Simulation summary

When an O atom (neighbours Ga at 1.85 Å (which has 4 O), Ga at 1.90 Å (3 O), Zn at 2.27 Å (5 O), In at 2.36 Å (5 O); 2.69 Å from the defect) at an O vacancy (charge +1; the missing O was bonded to 2 In and 1 Ga; nearest metals Ga at 1.9 Å, In at 2.1 Å, In at 3.0 Å, Ga at 3.7 Å and Ga at 3.7 Å) in amorphous form of InGaZnO4 is calculated with HSE06 on r2SCAN geometries (remark: a learned potential made the glass; it may ionize in a larger cell; this form is never the stable one in HSE06), the net s spin on the atom (in its PAW sphere) is 0.015 electrons and the net p spin on the atom (in its PAW sphere) is 0.066 electrons.